Calculations on Al on Si's site next to B on Si's site in diamond cubic Si (Fd-3m) (charge -1, spin 1/2, about C3v symmetry, nucleus: Al with 1 B at 2.28 Å and 3 Si at 2.46 Å, part of the defect, 2.28 Å from the atom with the most spin) with PBEsol on HSE06 geometries (remark: probably depends on the cell's size) yield a ²⁷Al quadrupolar coupling constant of 0.64 MHz and a net spin within the atom's Voronoi cell of 0.059 electrons.

Calculations on a Fe-on-Al substitution in corundum (Al2O3) (charge -2, spin 3/2, about C3 symmetry, nucleus: Al with 6 O at 1.89 to 1.93 Å, 2.77 Å from the atom with the most spin) with r²SCAN on HSE06 geometries yield a ²⁷Al quadrupolar coupling constant of 1.26 MHz and a net spin within the atom's Voronoi cell of 0.001 electrons.

With HSE06, we obtain for a N antisite on the Al site in AlN (charge +3, spin 1/2, about Cs symmetry, nucleus: Al with 4 N at 1.87 to 1.91 Å, 1.91 Å from the atom with the most spin) a ²⁷Al quadrupolar coupling constant of 5.63 MHz, a quadrupole asymmetry parameter of 0.46, a net spin within the atom's Voronoi cell of 0.002 electrons, a s-projected spin magnetization within the atom's PAW sphere of -0.003 electrons, a p-orbital spin population in the atom's PAW sphere of -0.005 electrons and an atomic d spin population ρ_d (PAW sphere) of 0.004 electrons.

Calculations on an Al-on-Si substitution in HfSiO4 (I41/amd, #141) (charge +1, spin 1, about C2 symmetry, nucleus: Al with 4 O at 1.68 to 1.79 Å, part of the defect, 1.79 Å from the atom with the most spin) with HSE06 (remark: a lower, rearranged state exists) yield a ²⁷Al quadrupolar coupling constant of -19.6 MHz, a quadrupole asymmetry parameter of 0.30, a net spin within the atom's Voronoi cell of -0.006 electrons, a s-projected spin magnetization within the atom's PAW sphere of -0.005 electrons, a p-orbital spin population in the atom's PAW sphere of -0.011 electrons and an atomic d spin population ρ_d (PAW sphere) of 0.003 electrons.

With DD-PBE0 on HSE06 geometries, we obtain for an Al-on-Si substitution paired with a C-on-Si substitution in α-quartz SiO2 (charge 0, spin 1/2, about C1 symmetry, nucleus: Al with 4 O at 1.70 to 1.84 Å, part of the defect, 3.62 Å from the atom with the most spin) a ²⁷Al quadrupolar coupling constant of 13.3 MHz and a net spin within the atom's Voronoi cell of 0.000 electrons.

Calculations on an Al-on-Ga substitution paired with a Ga vacancy defect in GaN (charge -1, spin 1, about C1 symmetry, nucleus: Al with 4 N at 1.80 to 1.92 Å, part of the defect, 3.87 Å from the atom with the most spin) with DD-PBE0 on HSE06 geometries yield a ²⁷Al quadrupolar coupling constant of -8.36 MHz and a net spin within the atom's Voronoi cell of -0.001 electrons.

Calculations on Al on Hf's site next to N on O's site in monoclinic HfO2 (P21/c) (charge +1, spin 1/2, on the O site with 3 Hf at a mean 2.08 Å, about C1 symmetry, nucleus: Al with 4 O at 1.86 to 1.89 Å and 1 N at 1.88 Å, part of the defect, 1.88 Å from the atom with the most spin) with PBEsol on HSE06 geometries (remark: this charge is never the stable one) yield a ²⁷Al quadrupolar coupling constant of -10.7 MHz and a net spin within the atom's Voronoi cell of 0.000 electrons.

With HSE06, we obtain for an Al-on-Si substitution paired with an O interstitial defect in β-Si3N4 (P63/m, #176) (charge 0, spin 1/2, about C1 symmetry, nucleus: Al with 4 N at 1.80 to 1.99 Å and 1 O at 1.99 Å, part of the defect, 1.99 Å from the atom with the most spin) a ²⁷Al quadrupolar coupling constant of 17.7 MHz, a quadrupole asymmetry parameter of 0.26, a net spin within the atom's Voronoi cell of -0.004 electrons, a s-projected spin magnetization within the atom's PAW sphere of -0.002 electrons and a p-orbital spin population in the atom's PAW sphere of -0.005 electrons.